WSSe [P-6m2], neutral W vacancy (next to 6 S), 24-atom cell; PBE0; net spin magnetisation per cell: 0.000 Bohr magnetons; largest local spin magnetic moment μ_spin: 0.000 Bohr magnetons